Calculated properties

## solid Ta(NtBu)(NMe2)3, ordered R-3 representation of a disordered molecular crystal, 2-formula-unit primitive cell, hypothetically packed as in the analogous Nb compound
rev-vdW-DF2 results
remark: this method missed its lab check on differences between like compounds
ZPE correction to the sublimation energy: -3.5 kJ/mol

## solid Cr(C8H10)(CO)3 (C8H10 has SMILES Cc1cccc(C)c1), P21/m molecular crystal with 2 formula units in the primitive unit cell
rev-vdW-DF2 results
remark: this method missed its lab check on differences between like compounds
ZPE correction to the sublimation energy: -3.8 kJ/mol

## GeBr₄ in the solid state, molecular crystal, space group Pa-3, 8 formula units per primitive cell
rev-vdW-DF2 results
remark: this method missed its lab check on differences between like compounds
ZPE correction to the sublimation energy: -1.2 kJ/mol

## solid Ti(C5H5)(NMe2)2Cl, molecular crystal, space group P21/c, 4 formula units per primitive cell
rev-vdW-DF2 results
remark: this method missed its lab check on differences between like compounds
ZPE correction to the sublimation energy: -3.2 kJ/mol

## the sublimation Ga2(C2H6NO)2(Me)4(s) → Ga2(C2H6NO)2(Me)4(g) (C2H6NO has SMILES CN(C)[O-]), molecular crystal, space group P21/c, 2 formula units per primitive cell
rev-vdW-DF2 results
remark: this method missed its lab check on differences between like compounds
ZPE correction to the sublimation energy: -4.2 kJ/mol

## MoOF₄ sublimation, chain structure, P21/c, Z = 8 (primitive cell)
rev-vdW-DF2 results
remark: this method missed its lab check on differences between like compounds
ZPE correction to the sublimation energy: -2.8 kJ/mol

## process 1/3 Ru₃(CO)₁₂ (solid) → RuC₄O₄ (gas), P21/c molecular crystal with 4 formula units in the primitive unit cell
rev-vdW-DF2 results
remark: this method missed its lab check on differences between like compounds
ZPE correction to the sublimation energy: -6.2 kJ/mol

## Al₂I₆ sublimation, P21/c molecular crystal with 2 formula units in the primitive unit cell
rev-vdW-DF2 results
remark: this method missed its lab check on differences between like compounds
ZPE correction to the sublimation energy: -1.3 kJ/mol

## solid In(acac)(Me)2, P-1 molecular crystal with 2 formula units in the primitive unit cell
rev-vdW-DF2 results
remark: this method missed its lab check on differences between like compounds
ZPE correction to the sublimation energy: -4.7 kJ/mol

## solid Hf(C8H13O3)4 (C8H13O3 has SMILES CC([O-])=CC(=O)OC(C)(C)C), molecular crystal, space group I41/a, Z = 2 in the primitive cell, hypothetical structure based on the Zr analogue
rev-vdW-DF2 results
remark: this method missed its lab check on differences between like compounds
ZPE correction to the sublimation energy: -5.4 kJ/mol

## solid C8H12Si (SMILES C=C[Si](C=C)(C=C)C=C), molecular crystal, space group 61 (Pbca), unit cell of 8 formula units
rev-vdW-DF2 results
remark: this method missed its lab check on differences between like compounds
ZPE correction to the sublimation energy: -2.8 kJ/mol

## solid Pd(C9H12F6NO2)2 (C9H12F6NO2 has SMILES COCCN=C(C)CC([O-])(C(F)(F)F)C(F)(F)F), molecular crystal, sp. gr. P-1, Z(primitive) = 1
rev-vdW-DF2 results
remark: this method missed its lab check on differences between like compounds
ZPE correction to the sublimation energy: -5.6 kJ/mol

## Fe(PH₃)(CO)₄ in the solid state, molecular crystal, space group Cc, 2 formula units per primitive cell
rev-vdW-DF2 results
remark: this method missed its lab check on differences between like compounds
ZPE correction to the sublimation energy: -4.3 kJ/mol

## solid In(iPr-guan)3, P-1 molecular crystal with 2 formula units in the primitive unit cell
rev-vdW-DF2 results
remark: this method missed its lab check on differences between like compounds
ZPE correction to the sublimation energy: -4.5 kJ/mol

## sublimation 1/2 Y2(C4H14NSi2)6(s) → YC12H42N3Si6(g) (C4H14NSi2 has SMILES C[SiH](C)[N-][SiH](C)C), P-1 molecular crystal with 2 formula units in the primitive unit cell
rev-vdW-DF2 results
remark: this method missed its lab check on differences between like compounds
ZPE correction to the sublimation energy: -11.5 kJ/mol

## process 1/4 W₄Cl₁₆S₄ (solid) → WCl₄S (gas), P21/c molecular crystal with 2 formula units in the primitive unit cell
rev-vdW-DF2 results
remark: this method missed its lab check on differences between like compounds
ZPE correction to the sublimation energy: -2.2 kJ/mol